compound; symmetry; method; result
Li3TlIn2O6; C2/m; r2SCAN meta-GGA; "per-atom electron population of the occupied Tl(6s) states 0.8; Tl 6s-band center vs. VBM (occupied states) -5.14 eV; per-atom electron population of the occupied Tl(6p) states 0.8; Tl 6p-band center vs. VBM (occupied states) -2.70 eV; per-atom electron population of the occupied In(5s) states 0.6; In 5s-band center vs. VBM (occupied states) -4.32 eV"
tetragonal AgBS2O8; P4/ncc; r2SCAN meta-GGA; "per-atom electron population of the occupied O(2p) states 4.8; O 2p-band center vs. VBM (occupied states) -3.67 eV"
ScRu5Ga4; P4/mmm; r2SCAN meta-GGA; "per-atom electron population of the occupied Ga(4p) states 2.0; centre of gravity of the occupied Ga 4p states with respect to the Fermi energy -3.80 eV"
Y2ScGaO; P4/mmm; r2SCAN meta-GGA; "per-atom electron population of the occupied Y(4d) states 2.1; centre of gravity of the occupied Y 4d states with respect to the Fermi energy -2.35 eV; per-atom electron population of the occupied Sc(3d) states 1.7; centre of gravity of the occupied Sc 3d states with respect to the Fermi energy -2.00 eV; per-atom electron population of the occupied Ga(4s) states 1.2; centre of gravity of the occupied Ga 4s states with respect to the Fermi energy -6.58 eV"
orthorhombic Pd3AuSn2; Pmc21; r2SCAN meta-GGA; "per-atom electron population of the occupied Sn(5p) states 2.7; centre of gravity of the occupied Sn 5p states with respect to the Fermi energy -4.08 eV"
monoclinic CsK2Mn3(P2O7)2Cl; P2/c; r2SCAN+U; "per-atom electron population of the occupied Cs(5p) states 6.0; Cs 5p-band center vs. VBM (occupied states) -7.37 eV; per-atom electron population of the occupied K(3p) states 6.0; K 3p-band center vs. VBM (occupied states) -11.81 eV; per-atom electron population of the occupied Mn(3d) states 5.2; Mn 3d-band center vs. VBM (occupied states) -2.10 eV"
cubic Ba3BiO; Pm-3m; r2SCAN+rVV10; "per-atom electron population of the occupied Ba(5p) states 5.9; centre of gravity of the occupied Ba 5p states with respect to the Fermi energy -14.74 eV; per-atom electron population of the occupied Bi(6s) states 1.8; centre of gravity of the occupied Bi 6s states with respect to the Fermi energy -11.02 eV; per-atom electron population of the occupied Bi(6p) states 4.7; centre of gravity of the occupied Bi 6p states with respect to the Fermi energy -2.62 eV"
triclinic C22H16N2O12; P-1; r2SCAN+rVV10; "per-atom electron population of the occupied N(2p) states 3.5; N 2p-band center vs. VBM (occupied states) -6.78 eV"